Q: What does vdW-DF2 give for the (010) TiVO4 surface (space group Cmmm) (9.9 Å film)?
A: The workfunction is 5.76 eV.

Q: What does PBE+rVV10L give for an ultrathin sheet of TaNbSn4Se12 (remark: doubtful: it includes the strain energy of another functional's geometry)?
A: The heat of formation is -0.40 eV atom⁻¹.

Task: estimate the GGA-PBEsol result for TiMoN2 (space group P-6m2).
Answer: density of states within about 0.2 eV of the Fermi energy 0.344 states/eV per atom, average electron speed at the Fermi level 2.078 10⁵ m/s, Voigt–Reuss–Hill shear modulus 227.5 GPa, aggregate Young's modulus Y (VRH) 555.4 GPa, elastic modulus C11 614.4 GPa and elastic modulus C12 204.5 GPa

Q: What does r²SCAN give for a Mn_Fe center (next to 4 Co, 4 Ni and 4 Pt) in Fe2Co3PtNi2 (space group Pmmm) (12.5% Mn)?
A: The density of states within about 0.4 eV of the Fermi energy is 0.656 states/eV per atom, the spin polarization P close to the Fermi level is -58.44 %, the net spin magnetization integrated over the cell is 52.32 μ_B and the largest on-site spin moment is 3.536 μ_B.

In experiments on Fe (δ, Im-3m), the mean surface energy is 2.08 J/m² (solid at melting point).
Task: estimate the MEAM (force field) result for the (0001) hcp iron surface (15.4 Å film).
Answer: specific surface energy 2.11 J/m2

Task: estimate the HSE06+D3(BJ) result for the (11-20) surface of AgGaSbCl (space group R3m) (8.7 Å film).
Answer: VBM depth below vacuum 5.64 eV

Task: estimate the GGA-PBE result for a neutral P interstitial in Ga3AlP2As2 (space group R3m) (32-atom cell).
Answer: maximum host-atom displacement 0.654 Å

Task: estimate the GGA-PBEsol result for the (11-20) CuGaSSe surface (space group P3m1) (3.9 Å film).
Answer: VBM depth below vacuum 5.40 eV